compound & space group & system & expt. & method & remark & result \\
\hline
ZnCdAg2 & #225 & - & - & DFT (r2SCAN) & - & net magnetic moment μ 0.00 μB per atom \\
Tl3Mg3Gd2 & #69 & - & - & DFT (LDA) & - & highest magnetic moment on any atom 7.07 μ_B; magnetization 0.00 T; absolute spin polarisation at the Fermi level 0.0 %; energy advantage of parallel spin alignment over the best alternative arrangement -7 meV per magnetic atom \\
VAgF6 & #148 & - & - & r²SCAN+rVV10 & - & ΔHf -2.56 eV per atom \\
BaBePO4F & #9 & - & BaBePO4F (babefphite, P1): density = 4.31 g/cm³ (measured specific gravity, natural mineral) & DFT (r2SCAN) & - & D_calc 4.34 g/cm^3; energy relative to the most stable decomposition products -19 meV atom⁻¹; E_coh per atom 5.86 eV per atom \\
Ba3HfS5 & I4/mcm & - & - & DFT-PBE & - & calculated band gap 1.69 eV \\
ZnCuRbS2 & #8 & no spin & - & DFT (r2SCAN) & - & atomic volume 23.1 Å3/atom \\
TcEuB4 & #65 & - & - & DFT (r2SCAN) & - & atomic volume 10.6 Å3/atom \\
Al2BO3F3 & #150 & - & - & DFT (r2SCAN) & - & atomic volume 8.7 Å3/atom \\
Pd2ThLu & #26 & - & - & DFT (r2SCAN) & - & D_calc 11.35 g/cm^3; energy relative to the most stable decomposition products -6 meV atom⁻¹; E_coh per atom 5.48 eV per atom; total density of states (TDOS) at EF 0.87 per eV per atom \\
AgLiAs2S4 & #1 & - & - & DFT (r2SCAN) & - & net magnetic moment μ 0.00 μB per atom \\
PtIr4B2 & #166 & - & - & DFT (r2SCAN) & - & D_calc 18.95 g/cm^3; E_coh per atom 6.77 eV per atom; total density of states (TDOS) at EF 0.698 per eV per atom \\
CaNi3Cu2 & P6/mmm & - & - & DFT (r2SCAN) & the magnetic order is undecided & net magnetic moment μ 0.10 μB per atom \\
Rb3NiO2 & P3121 & - & - & DFT (r2SCAN) & - & atomic volume 24.3 Å3/atom \\
TlCuMnS2 & Cccm & - & - & DFT (r2SCAN) & - & calculated band gap 1.34 eV \\
Sn2PtO6 & #58 & no spin & - & DFT (r2SCAN) & - & ΔHf -1.38 eV per atom \\
Mn3Cl2 & #166 & - & - & r²SCAN+rVV10 & - & highest magnetic moment on any atom 4.12 μ_B; magnetization 0.60 T; absolute spin polarisation at the Fermi level 97 %; energy advantage of parallel spin alignment over the best alternative arrangement -270 meV per magnetic atom \\
BiNaO2 & #14 & - & - & DFT (r2SCAN) & - & ΔHf -1.41 eV per atom \\
RhNaSe2 & #166 & - & - & DFT (r2SCAN) & - & atomic volume 20.4 Å3/atom \\
AlScSr3P4 & #5 & - & - & DFT (r2SCAN) & - & atomic volume 26.4 Å3/atom \\
CoCuSr2O4 & #132 & - & - & DFT (r2SCAN) & - & highest magnetic moment on any atom 2.17 μ_B; magnetization 0.00 T; energy advantage of parallel spin alignment over the best alternative arrangement -40 meV per magnetic atom \\
MoYO3 & #161 & - & - & r²SCAN+U & - & D_calc 5.94 g/cm^3; energy relative to the most stable decomposition products 37 meV atom⁻¹ \\
PdHfGe & #62 & - & - & DFT (r2SCAN) & - & net magnetic moment μ 0.00 μB per atom \\
PdCa2Sb & #225 & - & - & r²SCAN+rVV10 & - & ΔHf -0.86 eV per atom \\
W3N5H3 & R3m & - & - & hybrid DFT (HSE06) & - & atomic volume 9.2 Å3/atom \\
Ta3Hf2C3F & #164 & - & - & the learned potential PET-MAD, at its own relaxed structure and not DFT's & - & volume after relaxation with a machine learning potential 13.37 Å3/atom; ML-potential energy of formation for structures optimised with the same potential -1.236 eV per atom; machine-learned force field energy above the hull of competing phases at MLFF-optimised geometries 50 meV atom⁻¹ \\
AlPt4Si & #141 & - & - & DFT (r2SCAN) & - & atomic volume 15.7 Å3/atom \\
Sr3PF3 & #221 & - & - & r²SCAN+rVV10 & - & atomic volume 25.1 Å3/atom \\
SrEu(SO3)2 & Pm & - & - & r²SCAN+U, with Eu²⁺ and U = 5 eV & - & Eg (r2SCAN+U, 4f electrons included) 3.10 eV \\
AcNi2Sn2 & C2/m & - & - & DFT (r2SCAN) & - & bulk modulus B 86 GPa \\
Li3AuO & Pm-3m & - & - & r²SCANh & - & atomic volume 12.1 Å3/atom \\
Co8Fe3Mn2Si3 & #221 & - & - & DFT (r2SCAN) & - & net magnetic moment μ 1.62 μB per atom \\
K2MgF4 & I4/mmm & - & density = 2.88 g/cm³ (pycnometry) & r²SCAN+rVV10 & - & D_calc 2.93 g/cm^3; energy relative to the most stable decomposition products -1 meV atom⁻¹; E_coh per atom 4.47 eV per atom \\